Computed values

formula	space group	case	theory	remark	result
SiCl3OCH(CH2N(CH3)2)(CH3) adsorbed on the mixed Ni/Si-terminated NiSi(111) surface	-	-	optB88-vdW//rev-vdW-DF2	the same calculation in rev-vdW-DF2 missed its lab check	adsorption energy (negative if bound) -1.61 eV; formation energy (against CH4(g), NH3(g), H2O(g), SiH4(g), HCl(g) and H2(g)) -0.64 eV
pair of neutral H and O atoms in vacuum	-	state: lowest found, energy reference: free atoms	scalar-relativistic LDA	not checked against measurements	interaction energy (0.05 Å apart) 1738.8 eV; interaction energy (0.07 Å apart) 1126.1 eV; interaction energy (0.1 Å apart) 690.5 eV; interaction energy (0.125 Å apart) 498.4 eV; interaction energy (0.15 Å apart) 375.6 eV; interaction energy (0.2 Å apart) 229.1 eV
gas-phase DEA reaction MoH2Cl + e⁻ → MoHCl⁻ + H	-	-	CCSD(T)//ωB97X-D3(BJ)	not checked against measurements	thermochemical threshold energy at 0 K 0.58 eV
amorphous Si3N4 with surface densities of 4.3 NH2 and 4.3 NH per nm²	-	bis(ethylcyclopentadienyl)ruthenium adsorbed on a full inhibitor layer of acetic acid (bound by AcOH + NH2* → C2H3O2* + NH3; 4.3 per nm²), A = 1.16 nm² per cell	optB88-vdW//r²SCAN+rVV10	not checked against measurements; one patch of a glass that a learned potential made; the slab has a lower form	molecular adsorption energy (negative if bound) -1.04 eV
aqueous deprotonation reaction [As(OH)2(H2O)]⁺ → [As(OH)3] + H⁺	-	-	ωB97M-V/SMD//B3LYP-D4 with no outer waters and a literature proton hydration energy	this method missed its lab check; the method's mean absolute error on like measurements is 4.1 log units	pKa at 25 °C -10.3; standard Gibbs energy of reaction at 25 °C -58.6 kJ/mol
α-AlF3(01-12) decorated with a single added AlF3 unit	-	reaction Al(hfac)3* → Al(hfac)3(g) at the added Al atom (originally bonded to 5 F), surface area of 1.92 nm² per cell	ωB97M-V//r²SCAN+rVV10	not checked against measurements; a state may be metastable	desorption energy of the etch product 3.36 eV
FeCp2 adsorbed on α-cristobalite SiO2(101) with 4.9 single silanols per nm²	-	undissociated, 0.61 molecules/nm²	RPBE-D3//r²SCAN+rVV10	the same calculation in r2SCAN+rVV10 missed its lab check	adsorption energy (negative if bound) -0.57 eV
gas-phase dissociative ionization e⁻ + TiCl(OMe)3 → Ti(OMe)3 + Cl⁺ + 2 e⁻	-	-	ωB97M-V//ωB97X-D3(BJ)	not checked against measurements	thermochemical threshold energy at 0 K 17.14 eV
single interstitial Tl atom in a-Si3N4	-	defect charge +2, EF at mid-gap, mean over cells (lowest-energy site in each)	r2SCAN meta-GGA	not checked against measurements; a learned potential made the glass; charge or spin leaves the guest in some cells; the guest binds to a flaw of the glass in some cells; the glass settled further in some cells	solution energy (against bulk Tl) 3.49 eV; solution energy (against a free Tl atom) 1.40 eV
amorphous mixed oxide of indium, gallium and zinc in the atomic proportions 3:1:2	-	O atom (neighbours Zn at 1.89 Å (which has 5 O), Ga at 2.01 Å (5 O), In at 2.13 Å (5 O), Ga at 2.13 Å (5 O); 3.83 Å from the defect) at an O vacancy holding two H (charge 0; as two H on metals; the missing O was bonded to 2 In and 1 Ga; nearest metals In at 1.8 Å, Ga at 2.1 Å, In at 2.4 Å, Ga at 3.1 Å and Zn at 3.4 Å)	r2SCAN meta-GGA	such values missed their lab check; a learned potential made the glass; includes a lasting rearrangement of the glass	quadrupole coupling C_Q of ¹⁷O 2.63 MHz; field-gradient asymmetry η 0.43
pristine Cu(111)	-	reaction HfCp(NMe2)3 → C11H22HfN3* + H* (by C-H scission; HfCp(NMe2)3 = (cyclopentadienyl)tris(dimethylamido)hafnium) at a full inhibitor layer of 3-hexyne (bound by hexyne → C6H9* + ½ H2; 2.7 per nm²), less one molecule per cell,, at a gas pressure of 10 Pa, in a 1.48 nm² simulation cell	transition-state theory on rev-vdW-DF2//r²SCAN+rVV10	not checked against measurements; an unconfirmed saddle; the inhibitors move aside, over an unknown barrier; with estimated vibrations	Arrhenius activation energy of the reaction from the adsorbed state (250 °C) 0.95 eV; log10 of the rate constant of the reaction from the adsorbed state in s⁻¹ (250 °C) 3.6; log10 of the reverse rate constant in s⁻¹ (250 °C) 11.0; log10 of the reaction probability per collision (250 °C) -8.5
the aqueous cleavage of the Si-N bond of Si(OH)3-NHSi(OH)3 (a cluster model of silicon nitride) by water	-	3 further explicit waters, in pure water, an alternative to the lowest path found, associative path	ωB97M-V/C-PCM//B3LYP-D4	this method missed its lab check; ωB97M-V's Si-N barriers are far below those from measured etch rates	Gibbs energy barrier at 25 °C (largest rise from the reactants or any minimum reached first) 88.0 kJ/mol
Ir(111) with 3.9 F per nm² on its terrace	-	etch step *IrF5 + *F → IrF6(g) (the Ir is an adatom, and takes F from the terrace), 1.02 nm² cell	rev-vdW-DF2//r²SCAN+rVV10	not checked against measurements; the open-shell product is less sure	reaction energy (to the separated products) 2.51 eV; desorption energy of the gaseous product (from its lowest adsorbed form found) 2.17 eV
β-Ga2O3	C2/m	Si on Ga's site, tetrahedral Ga site, charge +1, no free-carrier scattering, 1e20 defects/cm³, axes b < c < a	PBEsol (partly with r²SCAN force constants) + T-matrix and Boltzmann transport	the same calculation in r2SCAN missed its lab check on dopants that give free carriers; the defect's scattering is probably a little low	lattice thermal conductivity at 300 K (along a) 11.7 W/(m K); lattice thermal conductivity at 300 K (along b) 18.8 W/(m K); lattice thermal conductivity at 300 K (perpendicular to a and b) 15.3 W/(m K)
V_O–2H complex near the interface of a-SiO2 on a-InGaZnO4	-	6.4 Å deep in a-InGaZnO4, measured from interface 1	r2SCAN meta-GGA	one site in one model; one charge is only metastable; the glass itself may hold the carrier; the passivant doesn't stay bonded at the defect; includes a wider rearrangement of the stack; an unsure charge correction; its depth differs with its charge; the same calculation in HSE06 missed its lab check	transition level above valence band of amorphous InGaZnO4 (+4/+2) 1.85 eV
V_O–2H complex near the interface of a-HfO2 on a-In2O3	-	2.4 Å deep in a-In2O3, measured from interface 1	HSE06 hybrid DFT	one site in one model; a lower structure may be missing; the passivant doesn't stay bonded at the defect; a nearby site is lower; a lower state of another sort isn't counted; not checked against measurements	passivation reaction energy (negative if exothermic) exchanging atoms with H2 molecules (Fermi level at mid-gap of amorphous In2O3) -2.98 eV
an isolated pair of neutral Nb and Bi atoms	-	lowest electronic state found, spin-unrestricted	scalar-relativistic CCSD(T)	less sure, as one determinant describes the pair poorly; unlike r2SCAN's	net number of unpaired spins (1.5 Å apart) 2
the gas-phase dissociation IrF2(OH)⁻ → IrF2 + OH⁻	-	-	ωB97M-V//ωB97X-D3(BJ)	not checked against measurements	dissociation energy at 0 K 3.38 eV
gas-phase reaction SiF3(OiPr) → SiF3 + OiPr	-	-	PBE0-D3(BJ)	-	Si-O distance to the leaving ligand in the reactant 1.593 Å; total Wiberg-Mayer bond order to the leaving ligand 0.85; relaxed force constant of the bond that breaks 575 N/m; Bader charge on the leaving ligand in the reactant -0.79 e; electronic dissociation energy to unrelaxed fragments 526 kJ/mol
HfCl4 on the fully Si–OH terminated 4H-SiC(0001) surface	-	undissociated, 1.02 molecules/nm²	r²SCAN+rVV10	not checked against measurements; an idealized termination	adsorption energy (negative if bound) -0.44 eV
amorphous mixed oxide of indium, gallium and zinc in the atomic proportions 2:2:1	-	O atom (bonded to 1 In, 1 Ga and 1 Zn; 3.87 Å from the defect) at interstitial H (charge +1; as a hydroxyl; nearest metals Zn at 2.4 Å, Zn at 2.4 Å, In at 2.7 Å, In at 3.4 Å and Ga at 3.5 Å)	LAK on r²SCAN geometries	such values missed their lab check; a learned potential made the glass	quadrupole coupling C_Q of ¹⁷O 5.34 MHz
the gas-phase dissociation SnH(OMe)⁺ → Sn(OMe) + H⁺	-	-	ωB97M-V//ωB97X-D3(BJ)	not checked against measurements	dissociation energy at 0 K 7.54 eV
bcc Mo Σ5 (310)[001] symmetrical tilt grain boundary with B impurity	-	one segregated atom for every 0.78 nm² of boundary	DFT (PBEsol)	the same calculation in r2SCAN missed its lab check	segregation energy from an interstitial site in bulk Mo (negative if bound) (most stable site) -3.42 eV
monoclinic HfO<sub>2</sub>	P2<sub>1</sub>/c, #14	Tc atom occupying a Hf lattice site, most stable configuration of each charge state	HSE06 hybrid DFT	not checked against measurements	transition level above valence band (0/-1) 3.89 eV; pressure coefficient of the transition level's height above the valence band (0/-1) 15 meV/GPa; pressure coefficient of the transition level's depth below the conduction band (0/-1) -15 meV/GPa